With r2SCAN+rVV10, we obtain for the band of the antisymmetric Ga-C stretch of CH2 bonded to C and Ga (one mode per cell) at the reacting site after the step O-H* + GaEt3 → O-GaEt2* + C2H6 on OH-covered monoclinic HfO2(-111) (2.3 terminal OH nm⁻², 2.3 bridging OH nm⁻²) (cell area 1.3 nm²) (remark: such values missed their lab check in r2SCAN+rVV10; the product may have lower forms) a band position (harmonic approximation) of 565 cm-1 and a harmonic wavenumber ν̃ of the deuterated analogue (D instead of H) of 510 cm-1.

Calculations on the band of the antisymmetric deformation of CH3 bonded to Si (6 modes per cell) at the reacting site before the step O-SiMe3* + AlMe3 → O-AlMe2* + SiMe4 (earlier: SiMe3(NMe2) binds at O-H and loses NMe2 as HNMe2) on alpha-cristobalite SiO2 (101) surface carrying 4.9 × 10¹⁴ single silanols/cm² (cell area 1.6 nm²) with r2SCAN+rVV10 (remark: such values missed their lab check in r2SCAN+rVV10) yield a harmonic vibrational frequency (intensity-weighted average) of 1455 cm-1 and a harmonic wavenumber ν̃ of the deuterated analogue (D instead of H) of 1049 cm-1.

With rev-vdW-DF2, we obtain for the band of the bend of OH bonded to Ga and In (the highest in wavenumber of 3 such; one mode per cell) at the reacting site before the step O-H* + O-SiH2(NEt2)* → (O)2SiH2* + HNEt2 (earlier: SiH2(NEt2)2 binds at O-H and loses NEt2 as HNEt2) on amorphous InGaZnO4 with a surface OH density of 6.9 nm⁻² (cell area 1.2 nm²) (remark: such values missed their lab check in r2SCAN+rVV10; one small patch, and a learned potential made the glass) a band position (harmonic approximation) of 1140 cm-1.

With r2SCAN meta-GGA, we obtain for Fe on Ga's site next to interstitial Be in wurtzite GaN (space group P63mc) (charge +1, Cs symmetry, local vibrational mode: the 5th highest of 7, in a phonon gap) (remark: its lab check passed, but had no case like this) a harmonic wavenumber ν̃ of 470 cm-1 and a ν̃_harm (¹⁴N → ¹⁵N at an N 1.79 Å from the defect Be) of 466 cm-1.

Calculations on the band of the antisymmetric stretch of H bonded to two B (the lower in wavenumber of 2 such; one mode per cell) at the reacting site after the step Si-H* + B2H6 → Si-B2H5* + H2 on (2×1)-reconstructed Si(100) surface with each dimer atom capped by a single H (cell area 1.2 nm²) with DFT (PBEsol) (remark: the product may have lower forms) yield a band position (harmonic approximation) of 1614 cm-1.